Crystal & Case & Theory & Remark & Adsorption energy (negative if bound) [eV] \\
\hline
NH$_3$ adsorbate on Ru(10-15) predosed with 1.2 dmpd per square nanometre & 1.69 nm² cell, dmpd: 2,4-dimethylpentadienyl & RPBE//rev-vdW-DF2 & the same calculation in rev-vdW-DF2 missed its lab check on clean surfaces & -0.73 \\